DFT results

Compound & Space group & Case & Functional & Remark & A$_{iso}$(⁶⁹Ga) [MHz] & Dipolar hyperfine coupling T(⁶⁹Ga) (A∥ = A$_{iso}$ + 2T) [MHz] \\
\hline
InGaZnO4 & P2/m & Ga on Zn's site next to interstitial O, Ga and Zn ordered in rows, charge 0, spin 1/2, about C1 symmetry, nucleus: Ga with 5 O at 1.82 to 2.25 Å, 4.21 Å from the atom with the most spin & PBEsol on HSE06 geometries & this charge is never the stable one; the isotropic part lacks core polarization & 31.2 & 2.99 \\